DFT results

- monoclinic (P21/c) ZrO2 with Ce on 6.25% of the cation sites, clamped to the polar phase's (111) plane at +1% biaxial strain, in its own lowest orientation, one quasi-random Zr30Ce2O64 cell: r²SCAN+rVV10 effective coordination number of Ce 6.6, mean bond length of Ce 2.249 Å, effective coordination number of Zr 6.7, mean bond length of Zr 2.139 Å, effective coordination number of O 3.3, mean bond length of O 2.140 Å
- orthorhombic antipolar HfO2 (space group No. 61, Pbca) containing cerium on 6.25% of its cation sites, epitaxially strained to the (111) plane of the polar phase at -2% biaxial strain, in its own lowest-energy orientation, single Hf30Ce2O64 SQS: r²SCAN+rVV10 effective coordination number of Ce 6.7, mean bond length of Ce 2.243 Å, effective coordination number of Hf 6.8, mean bond length of Hf 2.123 Å, effective coordination number of O 3.4, mean bond length of O 2.126 Å
- t-phase (P42/nmc) ZrO2 with 12.5% Ce substitution on the cation sublattice in a clustered, adjacent-site configuration, Zr28Ce4O64 supercell, zero stress: r²SCAN+rVV10 effective coordination number of Ce 7.6, mean bond length of Ce 2.293 Å, effective coordination number of Zr 6.7, mean bond length of Zr 2.161 Å, effective coordination number of O 3.4, mean bond length of O 2.175 Å
- antipolar orthorhombic (Pbca) Hf0.5Zr0.5O2 with Ce on 6.25% of the cation sites, clamped to the polar phase's (001) plane at -2% biaxial strain, in its own lowest orientation, one quasi-random Hf15Zr15Ce2O64 cell: r²SCAN+rVV10 effective coordination number of Ce 6.8, mean bond length of Ce 2.263 Å, effective coordination number of Hf 6.8, mean bond length of Hf 2.138 Å, effective coordination number of Zr 6.8, mean bond length of Zr 2.150 Å